Computed values

V_O near the amorphous-Al2O3/ZnO(11-20) interface, 3.5 Å into the amorphous Al2O3 from interface 2, at a site bonded to 3 Al by TASK (remark: one site in one model; a nearby site is lower; a lower state of another sort isn't counted; not converged with the cell's size; a lower structure may be missing; the same calculation in HSE06 missed its lab check) => E_t − E_v (+2/+1), ZnO 1.98 eV